Computed values

(100)-oriented tetragonal TiMnSb surface [P4/nmm, no. 129], 6.1 Å film by DFT (PBEsol) (remark: doubtful) => DOS near EF (about ±0.2 eV) 0.852 states/eV per atom, spin polarization ratio near the Fermi energy -6.14 %, largest atomic spin magnetic moment 1.806 μ_B
(100)-oriented monoclinic Ta₂Mo surface [C2/m, no. 12], 4.0 Å film by hybrid DFT (HSE06) (remark: doubtful) => DOS near EF (about ±0.2 eV) 0.991 states/eV per atom
(010)-oriented orthorhombic Ba₂AuCu surface [Amm2, no. 38], 9.1 Å film by AM05 (remark: doubtful) => DOS near EF (about ±0.2 eV) 0.825 states/eV per atom
HfPdCu [I4mm], (110) surface, 7.1 Å film by BLYP => DOS near EF (about ±0.2 eV) 0.657 states/eV per atom
NiSn2 [Pnma], (010) surface, 4.0 Å film by DFT (PBEsol) (remark: doubtful) => DOS near EF (about ±0.2 eV) 0.729 states/eV per atom
(001)-oriented tetragonal iron disilicide surface, 15.3 Å film by DFT (r2SCAN) => DOS near EF (about ±0.2 eV) 0.403 states/eV per atom
Zr5RuCo4 [P4/mmm], (110) surface, 6.7 Å film by hybrid DFT (HSE06) => DOS near EF (about ±0.2 eV) 0.450 states/eV per atom, spin polarization ratio near the Fermi energy 1.83 %, largest atomic spin magnetic moment 1.812 μ_B
Cr3CoTe8 [C2/m], sheet, 1 layer by DFT (LDA) => DOS near EF (about ±0.2 eV) 0.711 states/eV per atom, spin polarization ratio near the Fermi energy 47.95 %, largest atomic spin magnetic moment 2.696 μ_B